TlCuO (Cmcm); r2SCAN meta-GGA; average volume per atom 19.0 Å^3/atom
RbNaZnTe2 (Cccm); r²SCAN+rVV10; average volume per atom 33.1 Å^3/atom
ThCdGe (I4/mmm); r2SCAN meta-GGA; average volume per atom 24.5 Å^3/atom
Mg3B10 (C2/m); r2SCAN meta-GGA; average volume per atom 9.6 Å^3/atom
Rb2CuPdCl5 (P4/mmm); HSE06 hybrid DFT; average volume per atom 27.4 Å^3/atom
Na3Cu3O2S (R-3m); r2SCAN meta-GGA; average volume per atom 16.1 Å^3/atom
Hf3Se2Br6 (P2/m); rev-vdW-DF2; average volume per atom 27.4 Å^3/atom
ordered In0.25Ga0.75Se (Pm); r²SCAN+rVV10; average volume per atom 25.7 Å^3/atom
Mg2Tl (P-62m); r2SCAN meta-GGA; average volume per atom 23.0 Å^3/atom
cadmium silicon phosphide (I-42d); r²SCAN+rVV10; average volume per atom 21.1 Å^3/atom
La2Bi (I4/mmm); r²SCAN+rVV10; average volume per atom 33.8 Å^3/atom
ScIrBi (F-43m); DFT (PBEsol); average volume per atom 21.9 Å^3/atom